Relaxed structures from a DFT study of CH3CH(CH3)CH3 adsorbed on Al-terminated Ni2Al3(10-11)

They can include metastable forms and reference structures, such as a clean host or a free molecule. Learned potentials proposed many of the starting structures, and made any amorphous part.

A slab (Al60C4H10Ni30), relaxed in rev-vdW-DF2 with the first 50 atoms held:
104
Lattice="11.7163 0 0 -5.5533 10.3166 0 0 0 27.5" pbc="T T F"
Al 5.361 1.13 6
Al 1.908 3.193 6
Al -1.546 5.256 6
Al 6.716 7.32 6
Al 3.262 9.383 6
Al 2.685 0.572 6.108
Al 8.154 1.882 6.054
Al -0.769 2.635 6.108
Al 4.7 3.946 6.054
Al 7.493 4.698 6.108
Al 1.246 6.009 6.054
Al 4.039 6.762 6.108
Al -2.208 8.072 6.054
Al 0.585 8.825 6.108
Al 6.055 10.136 6.054
Ni 9.837 0.777 7.418
Ni 6.383 2.841 7.418
Ni 2.929 4.904 7.418
Ni -0.524 6.967 7.418
Ni -3.978 9.031 7.418
Ni 7.162 0.221 7.528
Ni 3.708 2.284 7.528
Ni 0.254 4.348 7.528
Ni -3.2 6.411 7.528
Ni 5.063 8.474 7.528
Al 2.598 0.427 8.839
Al -0.856 2.49 8.839
Al 7.407 4.553 8.839
Al 3.953 6.617 8.839
Al 0.499 8.68 8.839
Al 5.391 1.179 8.892
Al 8.184 1.932 8.946
Al 1.937 3.243 8.892
Al 4.73 3.995 8.946
Al -1.517 5.306 8.892
Al 1.276 6.059 8.946
Al 6.746 7.369 8.892
Al -2.178 8.122 8.946
Al 3.292 9.433 8.892
Al 6.085 10.185 8.946
Ni 7.074 0.074 10.257
Ni 3.62 2.138 10.257
Ni 0.166 4.201 10.257
Ni -3.287 6.264 10.257
Ni 4.975 8.328 10.257
Ni 0.945 1.582 10.366
Ni 9.207 3.645 10.366
Ni 5.753 5.708 10.366
Ni 2.299 7.771 10.366
Ni -1.155 9.835 10.366
Al 8.105 1.797 11.641
Al 4.649 3.86 11.642
Al 1.197 5.925 11.637
Al -2.258 7.986 11.643
Al 6.003 10.051 11.641
Al 2.611 0.449 11.716
Al -0.843 2.512 11.717
Al 7.421 4.575 11.717
Al 3.964 6.636 11.711
Al 0.51 8.699 11.71
Al 5.415 1.218 11.771
Al 1.961 3.281 11.771
Al -1.494 5.345 11.77
Al 6.768 7.409 11.77
Al 3.314 9.47 11.773
Ni 0.832 1.392 13.203
Ni 9.093 3.454 13.206
Ni 5.644 5.521 13.2
Ni 2.184 7.58 13.206
Ni -1.268 9.65 13.199
Ni 9.886 0.857 13.271
Ni 6.43 2.919 13.27
Ni 2.977 4.984 13.268
Ni -0.476 7.047 13.271
Ni -3.93 9.108 13.269
Al 7.98 1.592 14.417
Al 4.533 3.671 14.42
Al 1.07 5.712 14.409
Al -2.37 7.796 14.423
Al 5.885 9.848 14.417
Al 2.718 0.629 14.477
Al 5.338 1.111 14.477
Al -0.726 2.706 14.473
Al 1.9 3.163 14.475
Al 7.527 4.755 14.478
Al -1.57 5.236 14.473
Al 4.084 6.829 14.461
Al 6.71 7.291 14.476
Al 0.625 8.899 14.458
Al 3.249 9.357 14.479
H 1.338 6.148 16.619
H 3.613 6.361 17.616
H 3.034 4.675 17.691
C 1.44 6.167 17.738
H 1.946 8.292 17.728
H 0.529 4.193 17.931
H 0.201 7.959 17.882
H -0.632 5.539 18.013
C 2.856 5.696 18.063
C 1.205 7.61 18.175
C 0.383 5.22 18.299
H 3.017 5.692 19.154
H 1.283 7.696 19.271
H 0.434 5.2 19.4

A slab (Al60C4H10Ni30), relaxed in rev-vdW-DF2 with the first 50 atoms held:
104
Lattice="11.7163 0 0 -5.5533 10.3166 0 0 0 27.5" pbc="T T F"
Al 5.361 1.13 6
Al 1.908 3.193 6
Al -1.546 5.256 6
Al 6.716 7.32 6
Al 3.262 9.383 6
Al 2.685 0.572 6.108
Al 8.154 1.882 6.054
Al -0.769 2.635 6.108
Al 4.7 3.946 6.054
Al 7.493 4.698 6.108
Al 1.246 6.009 6.054
Al 4.039 6.762 6.108
Al -2.208 8.072 6.054
Al 0.585 8.825 6.108
Al 6.055 10.136 6.054
Ni 9.837 0.777 7.418
Ni 6.383 2.841 7.418
Ni 2.929 4.904 7.418
Ni -0.524 6.967 7.418
Ni -3.978 9.031 7.418
Ni 7.162 0.221 7.528
Ni 3.708 2.284 7.528
Ni 0.254 4.348 7.528
Ni -3.2 6.411 7.528
Ni 5.063 8.474 7.528
Al 2.598 0.427 8.839
Al -0.856 2.49 8.839
Al 7.407 4.553 8.839
Al 3.953 6.617 8.839
Al 0.499 8.68 8.839
Al 5.391 1.179 8.892
Al 8.184 1.932 8.946
Al 1.937 3.243 8.892
Al 4.73 3.995 8.946
Al -1.517 5.306 8.892
Al 1.276 6.059 8.946
Al 6.746 7.369 8.892
Al -2.178 8.122 8.946
Al 3.292 9.433 8.892
Al 6.085 10.185 8.946
Ni 7.074 0.074 10.257
Ni 3.62 2.138 10.257
Ni 0.166 4.201 10.257
Ni -3.287 6.264 10.257
Ni 4.975 8.328 10.257
Ni 0.945 1.582 10.366
Ni 9.207 3.645 10.366
Ni 5.753 5.708 10.366
Ni 2.299 7.771 10.366
Ni -1.155 9.835 10.366
Al 8.103 1.797 11.643
Al 4.65 3.862 11.637
Al 1.196 5.923 11.642
Al -2.259 7.988 11.641
Al 6.005 10.05 11.641
Al 2.611 0.448 11.716
Al -0.841 2.512 11.716
Al 7.418 4.572 11.71
Al 3.964 6.636 11.711
Al 0.512 8.703 11.717
Al 5.415 1.218 11.77
Al 1.959 3.281 11.771
Al -1.494 5.345 11.77
Al 6.768 7.407 11.775
Al 3.316 9.471 11.77
Ni 0.831 1.391 13.204
Ni 9.099 3.458 13.199
Ni 5.638 5.515 13.208
Ni 2.186 7.586 13.2
Ni -1.268 9.643 13.204
Ni 9.883 0.856 13.269
Ni 6.432 2.921 13.269
Ni 2.978 4.984 13.27
Ni -0.477 7.045 13.268
Ni -3.93 9.111 13.272
Al 7.99 1.611 14.423
Al 4.52 3.643 14.405
Al 1.084 5.734 14.421
Al -2.379 7.782 14.417
Al 5.881 9.847 14.417
Al 2.731 0.648 14.47
Al 5.359 1.096 14.472
Al -0.736 2.69 14.478
Al 1.881 3.174 14.475
Al 7.54 4.767 14.457
Al -1.551 5.227 14.476
Al 4.078 6.834 14.461
Al 6.701 7.295 14.481
Al 0.618 8.878 14.479
Al 3.238 9.365 14.476
H 4.778 3.981 16.621
C 4.804 4.062 17.741
H 6.693 5.16 17.691
H 4.359 6.2 17.674
H 6.88 3.389 17.805
H 2.916 5.155 17.772
H 4.812 1.892 17.972
H 3.186 2.614 17.955
C 6.268 4.245 18.134
C 3.955 5.274 18.116
C 4.222 2.765 18.294
H 6.364 4.324 19.229
H 3.936 5.407 19.21
H 4.221 2.787 19.396

A slab (Al60C4H10Ni30), relaxed in rev-vdW-DF2 with the first 50 atoms held:
104
Lattice="11.7163 0 0 -5.5533 10.3166 0 0 0 27.5" pbc="T T F"
Al 5.361 1.13 6
Al 1.908 3.193 6
Al -1.546 5.256 6
Al 6.716 7.32 6
Al 3.262 9.383 6
Al 2.685 0.572 6.108
Al 8.154 1.882 6.054
Al -0.769 2.635 6.108
Al 4.7 3.946 6.054
Al 7.493 4.698 6.108
Al 1.246 6.009 6.054
Al 4.039 6.762 6.108
Al -2.208 8.072 6.054
Al 0.585 8.825 6.108
Al 6.055 10.136 6.054
Ni 9.837 0.777 7.418
Ni 6.383 2.841 7.418
Ni 2.929 4.904 7.418
Ni -0.524 6.967 7.418
Ni -3.978 9.031 7.418
Ni 7.162 0.221 7.528
Ni 3.708 2.284 7.528
Ni 0.254 4.348 7.528
Ni -3.2 6.411 7.528
Ni 5.063 8.474 7.528
Al 2.598 0.427 8.839
Al -0.856 2.49 8.839
Al 7.407 4.553 8.839
Al 3.953 6.617 8.839
Al 0.499 8.68 8.839
Al 5.391 1.179 8.892
Al 8.184 1.932 8.946
Al 1.937 3.243 8.892
Al 4.73 3.995 8.946
Al -1.517 5.306 8.892
Al 1.276 6.059 8.946
Al 6.746 7.369 8.892
Al -2.178 8.122 8.946
Al 3.292 9.433 8.892
Al 6.085 10.185 8.946
Ni 7.074 0.074 10.257
Ni 3.62 2.138 10.257
Ni 0.166 4.201 10.257
Ni -3.287 6.264 10.257
Ni 4.975 8.328 10.257
Ni 0.945 1.582 10.366
Ni 9.207 3.645 10.366
Ni 5.753 5.708 10.366
Ni 2.299 7.771 10.366
Ni -1.155 9.835 10.366
Al 8.104 1.797 11.641
Al 4.649 3.86 11.643
Al 1.195 5.925 11.638
Al -2.258 7.987 11.642
Al 6.004 10.052 11.641
Al 2.611 0.45 11.717
Al -0.842 2.513 11.718
Al 7.421 4.575 11.716
Al 3.965 6.636 11.711
Al 0.511 8.701 11.714
Al 5.415 1.218 11.771
Al 1.961 3.282 11.769
Al -1.494 5.345 11.77
Al 6.768 7.408 11.771
Al 3.315 9.471 11.771
Ni 0.831 1.391 13.206
Ni 9.094 3.455 13.202
Ni 5.645 5.52 13.199
Ni 2.186 7.581 13.204
Ni -1.268 9.649 13.2
Ni 9.885 0.857 13.27
Ni 6.429 2.92 13.27
Ni 2.977 4.984 13.271
Ni -0.476 7.047 13.269
Ni -3.931 9.109 13.27
Al 7.983 1.598 14.418
Al 4.533 3.67 14.422
Al 1.072 5.719 14.412
Al -2.372 7.793 14.419
Al 5.882 9.846 14.417
Al 2.72 0.63 14.477
Al 5.342 1.109 14.477
Al -0.73 2.702 14.477
Al 1.897 3.165 14.47
Al 7.53 4.757 14.476
Al -1.565 5.233 14.474
Al 4.085 6.83 14.461
Al 6.708 7.291 14.478
Al 0.621 8.892 14.467
Al 3.244 9.36 14.475
H 1.383 6.227 16.624
C 1.342 6.286 17.745
H -0.84 6.381 17.741
H -0.042 7.974 17.683
H 2.506 8.134 17.759
H 0.571 4.251 17.908
H 3.492 6.654 17.866
H 2.348 4.36 17.957
C 0.022 6.96 18.109
C 2.544 7.118 18.183
C 1.416 4.856 18.272
H -0.073 7.05 19.204
H 2.565 7.209 19.282
H 1.388 4.853 19.374

A slab (Al60C4H10Ni30), relaxed in rev-vdW-DF2 with the first 50 atoms held:
104
Lattice="11.7163 0 0 -5.5533 10.3166 0 0 0 27.5" pbc="T T F"
Al 5.361 1.13 6
Al 1.908 3.193 6
Al -1.546 5.256 6
Al 6.716 7.32 6
Al 3.262 9.383 6
Al 2.685 0.572 6.108
Al 8.154 1.882 6.054
Al -0.769 2.635 6.108
Al 4.7 3.946 6.054
Al 7.493 4.698 6.108
Al 1.246 6.009 6.054
Al 4.039 6.762 6.108
Al -2.208 8.072 6.054
Al 0.585 8.825 6.108
Al 6.055 10.136 6.054
Ni 9.837 0.777 7.418
Ni 6.383 2.841 7.418
Ni 2.929 4.904 7.418
Ni -0.524 6.967 7.418
Ni -3.978 9.031 7.418
Ni 7.162 0.221 7.528
Ni 3.708 2.284 7.528
Ni 0.254 4.348 7.528
Ni -3.2 6.411 7.528
Ni 5.063 8.474 7.528
Al 2.598 0.427 8.839
Al -0.856 2.49 8.839
Al 7.407 4.553 8.839
Al 3.953 6.617 8.839
Al 0.499 8.68 8.839
Al 5.391 1.179 8.892
Al 8.184 1.932 8.946
Al 1.937 3.243 8.892
Al 4.73 3.995 8.946
Al -1.517 5.306 8.892
Al 1.276 6.059 8.946
Al 6.746 7.369 8.892
Al -2.178 8.122 8.946
Al 3.292 9.433 8.892
Al 6.085 10.185 8.946
Ni 7.074 0.074 10.257
Ni 3.62 2.138 10.257
Ni 0.166 4.201 10.257
Ni -3.287 6.264 10.257
Ni 4.975 8.328 10.257
Ni 0.945 1.582 10.366
Ni 9.207 3.645 10.366
Ni 5.753 5.708 10.366
Ni 2.299 7.771 10.366
Ni -1.155 9.835 10.366
Al 8.104 1.799 11.637
Al 4.649 3.86 11.642
Al 1.195 5.925 11.641
Al -2.257 7.987 11.641
Al 6.003 10.05 11.643
Al 2.612 0.449 11.716
Al -0.845 2.508 11.71
Al 7.418 4.573 11.711
Al 3.965 6.64 11.717
Al 0.512 8.701 11.716
Al 5.413 1.218 11.771
Al 1.96 3.282 11.77
Al -1.494 5.344 11.774
Al 6.769 7.408 11.77
Al 3.316 9.471 11.77
Ni 0.836 1.394 13.199
Ni 9.092 3.453 13.207
Ni 5.64 5.523 13.2
Ni 2.186 7.581 13.206
Ni -1.268 9.645 13.203
Ni 9.885 0.858 13.271
Ni 6.431 2.921 13.268
Ni 2.977 4.982 13.269
Ni -0.477 7.048 13.272
Ni -3.933 9.11 13.269
Al 7.974 1.583 14.407
Al 4.538 3.671 14.421
Al 1.073 5.717 14.417
Al -2.381 7.787 14.417
Al 5.889 9.862 14.422
Al 2.718 0.626 14.478
Al 5.335 1.11 14.475
Al -0.721 2.707 14.456
Al 1.904 3.163 14.476
Al 7.531 4.77 14.46
Al -1.564 5.234 14.48
Al 4.073 6.817 14.478
Al 6.693 7.301 14.476
Al 0.629 8.899 14.472
Al 3.257 9.351 14.474
H 8.207 2 16.618
H 7.626 4.197 17.641
C 8.227 2.098 17.737
H -1.687 3.331 17.671
H 10.347 1.581 17.806
H 6.263 3.05 17.759
H 6.718 0.54 17.976
H 2.839 10.254 17.997
C 9.673 2.393 18.125
C 7.292 3.25 18.097
C 7.742 0.77 18.309
H 9.764 2.492 19.22
H 7.266 3.396 19.19
H 7.742 0.806 19.411

A slab (Al60C4H10Ni30), relaxed in rev-vdW-DF2 with the first 50 atoms held:
104
Lattice="11.7163 0 0 -5.5533 10.3166 0 0 0 27.5" pbc="T T F"
Al 5.361 1.13 6
Al 1.908 3.193 6
Al -1.546 5.256 6
Al 6.716 7.32 6
Al 3.262 9.383 6
Al 2.685 0.572 6.108
Al 8.154 1.882 6.054
Al -0.769 2.635 6.108
Al 4.7 3.946 6.054
Al 7.493 4.698 6.108
Al 1.246 6.009 6.054
Al 4.039 6.762 6.108
Al -2.208 8.072 6.054
Al 0.585 8.825 6.108
Al 6.055 10.136 6.054
Ni 9.837 0.777 7.418
Ni 6.383 2.841 7.418
Ni 2.929 4.904 7.418
Ni -0.524 6.967 7.418
Ni -3.978 9.031 7.418
Ni 7.162 0.221 7.528
Ni 3.708 2.284 7.528
Ni 0.254 4.348 7.528
Ni -3.2 6.411 7.528
Ni 5.063 8.474 7.528
Al 2.598 0.427 8.839
Al -0.856 2.49 8.839
Al 7.407 4.553 8.839
Al 3.953 6.617 8.839
Al 0.499 8.68 8.839
Al 5.391 1.179 8.892
Al 8.184 1.932 8.946
Al 1.937 3.243 8.892
Al 4.73 3.995 8.946
Al -1.517 5.306 8.892
Al 1.276 6.059 8.946
Al 6.746 7.369 8.892
Al -2.178 8.122 8.946
Al 3.292 9.433 8.892
Al 6.085 10.185 8.946
Ni 7.074 0.074 10.257
Ni 3.62 2.138 10.257
Ni 0.166 4.201 10.257
Ni -3.287 6.264 10.257
Ni 4.975 8.328 10.257
Ni 0.945 1.582 10.366
Ni 9.207 3.645 10.366
Ni 5.753 5.708 10.366
Ni 2.299 7.771 10.366
Ni -1.155 9.835 10.366
Al 8.104 1.798 11.642
Al 4.65 3.86 11.642
Al 1.197 5.923 11.636
Al -2.26 7.988 11.637
Al 6.003 10.051 11.642
Al 2.614 0.452 11.72
Al -0.844 2.512 11.716
Al 7.421 4.574 11.716
Al 3.968 6.642 11.719
Al 0.503 8.687 11.696
Al 5.415 1.218 11.772
Al 1.96 3.281 11.769
Al -1.494 5.345 11.772
Al 6.768 7.407 11.769
Al 3.314 9.472 11.772
Ni 0.834 1.395 13.2
Ni 9.091 3.45 13.213
Ni 5.643 5.522 13.199
Ni 2.186 7.579 13.207
Ni -1.27 9.644 13.207
Ni 9.886 0.857 13.271
Ni 6.431 2.92 13.271
Ni 2.977 4.98 13.265
Ni -0.475 7.05 13.267
Ni -3.934 9.108 13.264
Al 7.967 1.569 14.415
Al 4.54 3.682 14.424
Al 1.068 5.707 14.4
Al -2.386 7.777 14.404
Al 0.644 8.924 14.425
Al 5.898 9.867 14.423
Al 2.711 0.617 14.486
Al 5.319 1.124 14.477
Al -0.725 2.703 14.472
Al 1.907 3.159 14.475
Al 7.531 4.767 14.474
Al -1.563 5.232 14.478
Al 4.07 6.808 14.484
Al 6.69 7.301 14.475
Al 3.276 9.344 14.476
H 0.349 8.378 16.622
H 0.619 6.027 17.42
H -1.646 7.179 17.516
H 2.119 6.973 17.648
C 0.292 8.166 17.722
H -1.749 8.935 17.823
C 1.068 6.875 17.965
C -1.188 8.018 18.065
H 1.98 9.487 18.128
H 0.393 10.291 18.203
C 0.929 9.357 18.432
H 1.062 6.615 19.037
H -1.317 7.82 19.142
H 0.906 9.211 19.524
